When trigonal SnTi2CGe2 in P3m1, No. 156 is calculated with rev-vdW-DF2, the formation energy from the elements is 0.16 eV per atom.

When tetragonal Mg2SnCdSe4 in P4/mmm, No. 123 is calculated with GGA-PBEsol, the formation energy from the elements is -0.81 eV per atom.

When monoclinic SnGeSi2O8 in C2, No. 5 is calculated with GGA-PBEsol, the formation energy from the elements is -2.19 eV per atom.

When trigonal SnGeSSe3 in P3m1, No. 156 is calculated with PBE+D3(BJ), the formation energy from the elements is -0.30 eV per atom.

We ran PBE+D3(BJ) on Al4TeSe2S in P3m1 and found that its formation energy from the elements is -0.59 eV per atom.

When trigonal Ba2HfZrSe6 in P-3m1, No. 164 is calculated with SevenNet-l3i5 (machine-learned potential), the formation energy from the elements is -1.62 eV per atom.

When orthorhombic Al4NSb3 in Cmmm, No. 65 is calculated with r²SCAN, the formation energy from the elements is 0.42 eV per atom.

We ran GGA-PBE on rhombohedral BaPtO2 in R-3m, No. 166 and found that its formation energy from the elements is -1.36 eV per atom.

When orthorhombic KInSTe in Pmm2, No. 25 is calculated with PET-OMAD-S (machine-learned potential), the formation energy from the elements is -0.68 eV per atom.

When tetragonal SnCuO2 in P4mm, No. 99 is calculated with SevenNet-0 (machine-learned potential) (remark: doubtful: it includes the strain energy of another functional's geometry), the formation energy from the elements is -0.89 eV per atom.

We ran MACE-MPA-0 (machine-learned potential) on BeZn2 in Amm2 and found that its formation energy from the elements is 0.15 eV per atom.

We ran GGA-PBE on κ-Hf9Re4Co and found that its formation energy from the elements is -0.35 eV per atom.